First-principles data

PBEsol+D3(BJ)-ATM run on Al₂Se₂ClBr (space group Cm) finished: mean atomic volume = 26 Å³ per atom
vdW-DF2 run on Mo₃S₂Se₄ (space group P3̄m1) (remark: without LO-TO splitting) finished: top zone-centre optical mode = 326 cm⁻¹
PET-MAD-S 1.6 (machine-learned potential) run on Al₄PAs₃ (space group Pmm2), -4.5% uniaxial strain along [001] finished: mean atomic volume = 22 Å³ per atom
HSE06 run on Hg₄Zn₂SeTe₅ (space group Cm) finished: average electron effective mass = 0.04 m0